C12H9ClN2O4 [P-1] / r2SCAN+rVV10 shifted to the HSE06 gap / refractive index extrapolated to infinite wavelength 1.96 / optical dielectric constant 3.83 / index of refraction at 589 nm 2.23 / zero-frequency electronic birefringence Δn(0) 0.809 / birefringence value (Δn) at λ = 589 nm 1.185 / direct-transition absorption onset at α = 1 × 10⁴ cm⁻¹ 2.18 eV
Ca1 Ru2 Sb2 [I4/mmm] / r2SCAN / cell volume per atom 21.7 A^3/atom